Calculated properties

| compound | symmetry | method | result |
|---|---|---|---|
| LiY₂NbO₆ | No. 14 | r2SCAN with spin–orbit coupling | valence-band spin-splitting energy 0.00 meV; spin-splitting coefficient α_VB 0.00 eV Å; CB spin splitting 0.00 meV; spin-splitting coefficient α for conduction electrons 0.00 eV Å |
| SrPbO₂ | No. 11 | r2SCAN with spin–orbit coupling | valence-band spin-splitting energy 0.00 meV; spin-splitting coefficient α_VB 0.00 eV Å; CB spin splitting 0.00 meV; spin-splitting coefficient α for conduction electrons 0.00 eV Å |
| KRhSnO₄ | No. 74 | r2SCAN with spin–orbit coupling | valence-band spin-splitting energy 0.00 meV; spin-splitting coefficient α_VB 0.00 eV Å; CB spin splitting 0.00 meV; spin-splitting coefficient α for conduction electrons 0.00 eV Å |
| C₁₄H₁₂ClCuN₂O₄ | No. 15 | r2SCAN with spin–orbit coupling | valence-band spin-splitting energy 0.00 meV; spin-splitting coefficient α_VB 0.00 eV Å; CB spin splitting 0.00 meV; spin-splitting coefficient α for conduction electrons 0.00 eV Å |
| Fr₄HfS₄ | No. 121 | r2SCAN with spin–orbit coupling | valence-band spin-splitting energy 4 meV; spin-splitting coefficient α_VB 0.07 eV Å; CB spin splitting 0.00 meV |
| C₃₄H₂₈N₄ | No. 12 | r2SCAN with spin–orbit coupling | valence-band spin-splitting energy 0.00 meV; spin-splitting coefficient α_VB 0.00 eV Å; CB spin splitting 0.00 meV; spin-splitting coefficient α for conduction electrons 0.00 eV Å |
| Sr2Sb2S5 | P21/c | r2SCAN with spin–orbit coupling | valence-band spin-splitting energy 0.00 meV; spin-splitting coefficient α_VB 0.00 eV Å; CB spin splitting 0.00 meV; spin-splitting coefficient α for conduction electrons 0.00 eV Å |
| IOCl | No. 14 | r2SCAN with spin–orbit coupling | valence-band spin-splitting energy 0.00 meV; spin-splitting coefficient α_VB 0.00 eV Å; CB spin splitting 0.00 meV; spin-splitting coefficient α for conduction electrons 0.00 eV Å |
| (H₃O)ClO₄ | No. 14 | r2SCAN with spin–orbit coupling | valence-band spin-splitting energy 0.00 meV; spin-splitting coefficient α_VB 0.00 eV Å; CB spin splitting 0.00 meV; spin-splitting coefficient α for conduction electrons 0.00 eV Å |
| Cs₂CuCl₅ | No. 107 | r2SCAN with spin–orbit coupling | valence-band spin-splitting energy 0.00 meV; CB spin splitting 0.00 meV |
| Cs₄Na₂BiSb | No. 187 | r2SCAN with spin–orbit coupling | valence-band spin-splitting energy 0.00 meV; CB spin splitting 0.00 meV |
| CsAuI6 | P-1 | r2SCAN with spin–orbit coupling | valence-band spin-splitting energy 0.00 meV; spin-splitting coefficient α_VB 0.00 eV Å; CB spin splitting 0.00 meV; spin-splitting coefficient α for conduction electrons 0.00 eV Å |
| C₆H₂O₂Br₄ | No. 14 | r2SCAN with spin–orbit coupling | valence-band spin-splitting energy 0.00 meV; spin-splitting coefficient α_VB 0.00 eV Å; CB spin splitting 0.00 meV; spin-splitting coefficient α for conduction electrons 0.00 eV Å |
| Cs₃AsTe₃ | No. 12 | r2SCAN with spin–orbit coupling | valence-band spin-splitting energy 0.00 meV; spin-splitting coefficient α_VB 0.00 eV Å; CB spin splitting 0.00 meV; spin-splitting coefficient α for conduction electrons 0.00 eV Å |
| C12H8F3N3O | P-1 | r2SCAN with spin–orbit coupling | valence-band spin-splitting energy 0.00 meV; spin-splitting coefficient α_VB 0.00 eV Å; CB spin splitting 0.00 meV; spin-splitting coefficient α for conduction electrons 0.00 eV Å |
| BaAg₂PdF₆ | No. 12 | r2SCAN with spin–orbit coupling | valence-band spin-splitting energy 0.00 meV; spin-splitting coefficient α_VB 0.00 eV Å; CB spin splitting 0.00 meV; spin-splitting coefficient α for conduction electrons 0.00 eV Å |
| Nb₂Co₂GaSb | No. 122 | r2SCAN with spin–orbit coupling | valence-band spin-splitting energy 0.00 meV; CB spin splitting 0.00 meV |
| SrGaAtO₆ | No. 163 | r2SCAN with spin–orbit coupling | valence-band spin-splitting energy 0.00 meV; spin-splitting coefficient α_VB 0.00 eV Å; CB spin splitting 0.00 meV; spin-splitting coefficient α for conduction electrons 0.00 eV Å |
| ordered CuIn₀.₅Al₀.₅S₂ | No. 121 | r2SCAN with spin–orbit coupling | valence-band spin-splitting energy 1 meV; spin-splitting coefficient α_VB 0.10 eV Å; CB spin splitting 0.00 meV; spin-splitting coefficient α for conduction electrons 0.07 eV Å |
| LiBa₂TcN₄ | No. 11 | r2SCAN with spin–orbit coupling | valence-band spin-splitting energy 0.00 meV; spin-splitting coefficient α_VB 0.00 eV Å; CB spin splitting 0.00 meV; spin-splitting coefficient α for conduction electrons 0.00 eV Å |
| SrCu2SiSe4 | I222 | r2SCAN with spin–orbit coupling | valence-band spin-splitting energy 0.00 meV; spin-splitting coefficient α_VB 0.08 eV Å; CB spin splitting 0.00 meV; spin-splitting coefficient α for conduction electrons 0.06 eV Å |
| Ba₂As₂Te₅ | No. 4 | r2SCAN with spin–orbit coupling | valence-band spin-splitting energy 18 meV; CB spin splitting 0.00 meV; spin-splitting coefficient α for conduction electrons 0.11 eV Å |
| Rb₂KWO₃F₃ | No. 42 | r2SCAN with spin–orbit coupling | valence-band spin-splitting energy 0.00 meV; CB spin splitting 7 meV; spin-splitting coefficient α for conduction electrons 0.07 eV Å |
| MgSnF₄ | No. 5 | r2SCAN with spin–orbit coupling | valence-band spin-splitting energy 0.00 meV; CB spin splitting 24 meV |
| C₁₀H₉AgF₃N₃O₃S | No. 2 | r2SCAN with spin–orbit coupling | valence-band spin-splitting energy 0.00 meV; spin-splitting coefficient α_VB 0.00 eV Å; CB spin splitting 0.00 meV; spin-splitting coefficient α for conduction electrons 0.00 eV Å |
| Na₃CrN₃ | No. 36 | r2SCAN with spin–orbit coupling | valence-band spin-splitting energy 4 meV; CB spin splitting 0.00 meV |
| MgNH | No. 175 | r2SCAN with spin–orbit coupling | valence-band spin-splitting energy 0.00 meV; spin-splitting coefficient α_VB 0.00 eV Å; CB spin splitting 0.00 meV; spin-splitting coefficient α for conduction electrons 0.00 eV Å |
| Li₂TlScCl₆ | No. 148 | r2SCAN with spin–orbit coupling | valence-band spin-splitting energy 0.00 meV; spin-splitting coefficient α_VB 0.00 eV Å; spin-orbit split-off energy of the conduction band 0.16 eV; CB spin splitting 0.00 meV; spin-splitting coefficient α for conduction electrons 0.00 eV Å |
| pyrochlore Sc₂Si₂O₇ | No. 227 | r2SCAN with spin–orbit coupling | valence-band spin-splitting energy 0.00 meV; spin-splitting coefficient α_VB 0.00 eV Å; CB spin splitting 0.00 meV; spin-splitting coefficient α for conduction electrons 0.00 eV Å |
| C₁₂H₁₄Cl₂N₂Sn | No. 14 | r2SCAN with spin–orbit coupling | valence-band spin-splitting energy 0.00 meV; spin-splitting coefficient α_VB 0.00 eV Å; CB spin splitting 0.00 meV; spin-splitting coefficient α for conduction electrons 0.00 eV Å |
| Ca₂AlTaO₆ | No. 99 | r2SCAN with spin–orbit coupling | valence-band spin-splitting energy 0.00 meV; CB spin splitting 0.00 meV |
| C₂₈H₂₈Cl₂Sn₂ | No. 2 | r2SCAN with spin–orbit coupling | valence-band spin-splitting energy 0.00 meV; spin-splitting coefficient α_VB 0.00 eV Å; CB spin splitting 0.00 meV; spin-splitting coefficient α for conduction electrons 0.00 eV Å |